Relaxed structures from a DFT study of the reaction SiHCl3* → SiHCl2* + Cl* on Ni-terminated δ-Ni2Si(100) (axes b < a < c) precovered with 2.9 CH2CHCH2 per nm²

They can include metastable forms and reference structures, such as a clean host or a free molecule. Learned potentials proposed many of the starting structures, and made any amorphous part.

A slab (C9H15Ni48Si24), relaxed in rev-vdW-DF2 with the first 32 atoms held:
96
Lattice="10.2355 0 0 -0.551 10.2207 0 0 0 25" pbc="T T F"
Ni 0.311 1.679 6
Ni 7.85 4.234 6
Ni 5.154 6.789 6
Ni 2.457 9.344 6
Ni 4.737 0.949 6.646
Ni 2.041 3.504 6.646
Ni 9.58 6.059 6.646
Ni 6.883 8.614 6.646
Si 9.008 0.055 6.872
Si 6.311 2.61 6.872
Si 3.615 5.165 6.872
Si 0.918 7.72 6.872
Si 2.542 1.332 7.232
Si -0.155 3.887 7.232
Si 7.384 6.443 7.232
Si 4.687 8.998 7.232
Ni 8.507 2.226 7.459
Ni 5.81 4.782 7.459
Ni 3.114 7.337 7.459
Ni 0.417 9.892 7.459
Ni 6.777 0.401 8.104
Ni 4.081 2.956 8.104
Ni 1.384 5.511 8.104
Ni 8.923 8.067 8.104
Ni 0.762 2.154 8.508
Ni 8.3 4.709 8.508
Ni 5.604 7.264 8.508
Ni 2.907 9.819 8.508
Ni 9.268 0.329 9.154
Ni 6.571 2.884 9.154
Ni 3.874 5.439 9.154
Ni 1.178 7.994 9.154
Si 4.997 1.209 9.305
Si 2.295 3.778 9.321
Si 9.824 6.34 9.335
Si 7.137 8.876 9.299
Si 3.36 7.586 9.738
Si 8.758 2.495 9.768
Si 6.038 5.022 9.784
Si 0.653 10.132 9.789
Ni 2.772 1.573 9.885
Ni 0.1 4.168 9.917
Ni 7.613 6.693 9.944
Ni 4.927 9.242 9.915
Ni 7.233 0.834 10.497
Ni 4.474 3.331 10.562
Ni 1.81 6.03 10.623
Ni 9.329 8.536 10.578
Ni 0.377 1.766 11.045
Ni 7.912 4.308 11.059
Ni 5.142 6.819 11.073
Ni 2.524 9.284 11.08
Ni 4.705 0.908 11.533
Ni 6.889 8.569 11.527
Ni 2.037 3.533 11.562
Ni 9.531 6.112 11.583
Si 6.286 2.504 12.029
Si 3.571 5.138 11.996
Si 8.969 0.035 12.115
Si 0.87 7.717 12.085
Si 2.562 1.372 12.194
Ni 8.513 2.232 12.224
Si -0.169 3.943 12.242
Ni 5.762 4.684 12.154
Si 4.7 8.952 12.241
Ni 0.445 9.941 12.217
Si 7.318 6.407 12.343
Ni 3.108 7.288 12.574
Ni 6.767 0.361 12.805
Ni 1.325 5.532 13.005
Ni 8.938 8.198 12.984
Ni 4.093 2.926 13.068
C 7.216 6.471 14.324
C 3.231 6.873 14.576
C 7.695 7.845 14.643
H 6.931 8.628 14.65
C 3.304 1.925 14.736
H 7.878 5.68 14.709
H 6.179 6.303 14.652
H 3.805 0.955 14.785
H 6.05 2.325 14.753
C 5.413 3.214 14.766
H 3.954 6.071 14.758
C 1.838 6.58 14.812
H 1.218 7.474 14.908
H 2.233 1.908 14.955
C 4.038 3.106 15.046
H 5.931 4.15 14.977
C 1.193 5.334 14.998
H 3.567 7.847 14.953
C 8.989 8.157 15.043
H 1.747 4.435 15.269
H 3.507 3.999 15.377
H 0.159 5.344 15.352
H 9.651 7.351 15.357
H 9.22 9.155 15.422
